Cs2GeBr4 (space group I4/mmm) was studied in DFT-HSE06, where its enthalpy of formation equals -1.44 eV per atom.